Simulation summary

## CaIn₂O₄ (I4₁/amd)
PBE0 results
theoretical widest band gap in the vicinity of the Fermi level: 4.325 eV
theoretical energy gap between occupied and unoccupied states: 4.325 eV
observed: CaIn2O4 (Pnma): band gap 3.2 eV (powder, approximate, RuO2-loaded photocatalyst)

## ordered Hf₀.₅Zr₀.₅O₂ (P-4m2), neutral Hf on the Zr site, 24-atom supercell
DFT-PBEsol results
theoretical widest band gap in the vicinity of the Fermi level: 4.192 eV
theoretical energy gap between occupied and unoccupied states: 4.192 eV

## W2Mo2S3Se5 (P3m1)
DFT-HSE06 results
theoretical widest band gap in the vicinity of the Fermi level: 1.176 eV
theoretical energy gap between occupied and unoccupied states: 1.176 eV

## anatase HfO₂, neutral Hf monovacancy, 30-atom supercell
HSE06@PBE results
theoretical widest band gap in the vicinity of the Fermi level: 3.780 eV
theoretical energy gap between occupied and unoccupied states: 1.962 eV
net spin magnetic moment per cell: 4 μ_B
maximum site-projected spin moment: 0.398 μ_B
observed: HfO2 (phase not stated): band gap 6.0 eV (gate dielectric)

## ordered SnS₁.₇₅Se₀.₂₅ (P3m1), neutral S monovacancy (site 7 of 7), 36-atom supercell
DFT-HSE06 results
theoretical widest band gap in the vicinity of the Fermi level: 1.386 eV
theoretical energy gap between occupied and unoccupied states: 1.386 eV

## LaYTa₂O₈ (P2), neutral Ta self-interstitial, 24-atom supercell
DFT (LDA) results
remark: doubtful: the moment doesn't fit the electron count, so bands are partly filled on this k-mesh
theoretical widest band gap in the vicinity of the Fermi level: 2.346 eV
theoretical energy gap between occupied and unoccupied states: 0.000 eV

## zinc-blende GaP (F-43m), neutral P vacancy, 32-atom cell
DFT-PBEsol results
theoretical widest band gap in the vicinity of the Fermi level: 0.856 eV
theoretical energy gap between occupied and unoccupied states: 0.000 eV
observed: undoped GaP (zincblende, F-43m): band gap 2.35 eV (0 K)

## portlandite (CaH₂O₂)
PBE0 results
theoretical widest band gap in the vicinity of the Fermi level: 6.891 eV
theoretical energy gap between occupied and unoccupied states: 6.891 eV

## MgZn₂S₃ (P3m1), neutral S monovacancy (site 1 of 6), 36-atom supercell
WC results
theoretical widest band gap in the vicinity of the Fermi level: 1.849 eV
theoretical energy gap between occupied and unoccupied states: 1.849 eV

## In6Al12CN17 (Cm)
PBE+D3(BJ) results
theoretical widest band gap in the vicinity of the Fermi level: 1.003 eV

## BSbO4 (I-4)
DFT-HSE06 results
theoretical widest band gap in the vicinity of the Fermi level: 4.619 eV
theoretical energy gap between occupied and unoccupied states: 4.619 eV

## GeBi2Sb2Te7 (P3m1), Pb substituting for Sb (site 2 of 2), 16.7% Pb
DFT (LDA) results
theoretical widest band gap in the vicinity of the Fermi level: 0.233 eV
theoretical energy gap between occupied and unoccupied states: 0.000 eV

## BiSbSeTe₂ (P1), neutral Se monovacancy (3-fold site), 30-atom supercell
HSE06@PBE results
theoretical widest band gap in the vicinity of the Fermi level: 0.343 eV
theoretical energy gap between occupied and unoccupied states: 0.343 eV

## GeSi3O8 (C2), neutral O vacancy (site 3 of 4), 24-atom cell
DFT-r2SCAN results
theoretical widest band gap in the vicinity of the Fermi level: 5.269 eV
theoretical energy gap between occupied and unoccupied states: 5.269 eV

## Ga₂InN₃ (P-3m1), neutral O interstitial defect, 24-atom supercell
LAK results
theoretical widest band gap in the vicinity of the Fermi level: 1.623 eV
theoretical energy gap between occupied and unoccupied states: 1.623 eV

## willemite-II Si3N4 (I-43d), O substituting for N, 1 in 16
DFT (LDA) results
theoretical widest band gap in the vicinity of the Fermi level: 3.692 eV
theoretical energy gap between occupied and unoccupied states: 0.000 eV
observed: undoped Si3N4 (amorphous): band gap 5.0 eV (stoichiometric)

## SnGe2Si3N8 (Pm)
DFT-PBEsol results
theoretical widest band gap in the vicinity of the Fermi level: 2.480 eV
theoretical energy gap between occupied and unoccupied states: 2.480 eV

## ordered ZnSe₀.₅Te₀.₅ (R3m)
HSE06@PBE results
theoretical widest band gap in the vicinity of the Fermi level: 1.377 eV
theoretical energy gap between occupied and unoccupied states: 1.377 eV
observed: ZnSe0.5Te0.5 (alloy, F-43m): band gap 2.12 eV

## MgZnSSe (P3m1), neutral Mg monovacancy (next to 1 S and 3 Se), 48-atom supercell
AM05 results
remark: doubtful: the moment doesn't fit the electron count, so bands are partly filled on this k-mesh
theoretical widest band gap in the vicinity of the Fermi level: 1.559 eV
theoretical energy gap between occupied and unoccupied states: 0.000 eV

## MgZnGe₂O₆ (R3), neutral Mg on the Ge site (site 2 of 2), 40-atom supercell
DFT-PBE results
theoretical widest band gap in the vicinity of the Fermi level: 2.728 eV
theoretical energy gap between occupied and unoccupied states: 0.026 eV

## 2H-MoS₂, W substituting for Mo, +2.4% biaxial strain in the (0001) plane, 1/8 doping
PBE+D3(BJ) results
theoretical widest band gap in the vicinity of the Fermi level: 0.604 eV
theoretical energy gap between occupied and unoccupied states: 0.604 eV

## Ca₄PSbO (I4mm), neutral O monovacancy, 35-atom supercell
HSE06@PBE results
theoretical widest band gap in the vicinity of the Fermi level: 0.969 eV
theoretical energy gap between occupied and unoccupied states: 0.899 eV

## MgZn₅O₆ (Cm), Fe substituting for Zn (site 3 of 5), x_Fe = 6.67%
PBE0 results
theoretical widest band gap in the vicinity of the Fermi level: 1.742 eV
theoretical energy gap between occupied and unoccupied states: 1.213 eV
net spin magnetic moment per cell: 4 μ_B
maximum site-projected spin moment: 3.280 μ_B

## Cs₂Ge₂Cl₃Br₃ (Cm)
DFT-PBE results
theoretical widest band gap in the vicinity of the Fermi level: 0.815 eV
theoretical energy gap between occupied and unoccupied states: 0.815 eV

## ordered Ge₀.₉₃₇₅Si₀.₀₆₂₅ (P3m1)
DFT-HSE06 results
theoretical widest band gap in the vicinity of the Fermi level: 0.376 eV
theoretical energy gap between occupied and unoccupied states: 0.376 eV

## Ge4S2SeTe (Pm), neutral S vacancy (site 1 of 2), 32-atom cell
DFT-HSE06 results
theoretical widest band gap in the vicinity of the Fermi level: 0.718 eV
theoretical energy gap between occupied and unoccupied states: 0.718 eV

## SiGe (R-3m), neutral Si-on-Ge antisite, 64-atom cell
DFT-PBE results
theoretical widest band gap in the vicinity of the Fermi level: 0.430 eV
theoretical energy gap between occupied and unoccupied states: 0.430 eV
observed: Si0.5Ge0.5 (alloy, amorphous): optical gap 1.45 eV (film, hydrogenated a-Si,Ge:H, about 50 at.% Ge, glow discharge, Tauc plot)

## In₄Ga₃AlN₈ (Pm), Cd substituting for Ga (site 3 of 3), 1 of 6 replaced
DFT-PBE results
theoretical widest band gap in the vicinity of the Fermi level: 0.385 eV
theoretical energy gap between occupied and unoccupied states: 0.000 eV

## MgZnSi₂N₄ (P2₁), neutral N monovacancy (site 1 of 4), 32-atom supercell
DFT-HSE06 results
theoretical widest band gap in the vicinity of the Fermi level: 1.774 eV
theoretical energy gap between occupied and unoccupied states: 1.327 eV
net spin magnetic moment per cell: 1 μ_B
maximum site-projected spin moment: 0.069 μ_B

## ScLaBiAlO₆ (R3)
DFT-r2SCAN results
theoretical widest band gap in the vicinity of the Fermi level: 3.412 eV
theoretical energy gap between occupied and unoccupied states: 3.412 eV

## CdHgSSe (P3m1)
HSEsol results
theoretical widest band gap in the vicinity of the Fermi level: 0.769 eV
theoretical energy gap between occupied and unoccupied states: 0.769 eV

## RbPb₂PBr₂ (P-6m2)
DFT-HSE06 results
theoretical widest band gap in the vicinity of the Fermi level: 0.681 eV
theoretical energy gap between occupied and unoccupied states: 0.681 eV